{"compound": "Ni3MnO4", "space_group": "Cmmm", "system": "temperature: 300", "method": "Boltzmann equation in r2SCAN+U", "mean width of the phonons, as a share of their frequency, at 300 K by the Boltzmann equation in r2SCAN+U [%]": 1.90, "share of the lattice thermal conductivity that is tunnelling between modes at 300 K by the Boltzmann equation in r2SCAN+U [%]": 2.00}